Simulation summary

Q: What does r²SCAN give for a freestanding NW (wire axis ∥ [0001], D = 1.07 nm) of titanium (Ti) (space group P6₃/mmc) (24 atoms per unit cell) (remark: not checked against measurements; magnetic here, unlike the bulk, perhaps spuriously)?
A: The excess energy over the bulk crystal (0 K) is 0.861 eV/atom and the excess energy per nominal surface area (0 K) is 2.13 J/m².